HfMoFe₂Sb₂ (R3m, no. 160)
functional: PBEsol
average electron effective mass: 0.42 mₑ